According to r2SCAN+rVV10, the (001) surface of Pb$_2$UO$_5$ (P2$_1$/c) (remark: a learned potential puts a cut that couldn't be used 0.14 J/m² lower) has a semilocal electron affinity of 2.92 eV and a semilocal ionisation energy of 4.80 eV.